[r2SCAN+rVV10] Y-doped tetragonal (P42/nmc) Hf₀.₅Zr₀.₅O₂ with Y on 6.25% of cation sites and compensating vacancies on 1.56% of O sites, polar-phase (111) in-plane lattice, ε∥ = -1%, this phase in its lowest-energy epitaxial orientation, single quasirandom Hf₁₅Zr₁₅Y₂O₆₃ supercell (remark: the tetragonal cell is distorted, and is tetragonal only on average): effective coordination number of yttrium = 7.6, average bond length lav of Y = 2.309 Å, effective coordination number of hafnium = 6.6, average bond length lav of Hf = 2.130 Å, effective coordination number of zirconium = 6.8, average bond length lav of Zr = 2.153 Å